Computed values

According to rVV10, S1 Se2 Te1 Ti2 in No. 156 has a C33 of 43.66 GPa, a C44 of 11.45 GPa and a Poisson's ratio νH in the Hill approximation of 0.260.
At the HSE06+D3 level, PtN2O2 in R-3m (+4.5% biaxial strain in the (0001) plane) (remark: doubtful: two programs disagree under rev-vdW-DF2) shows a lattice parameter c of 23.74 Å.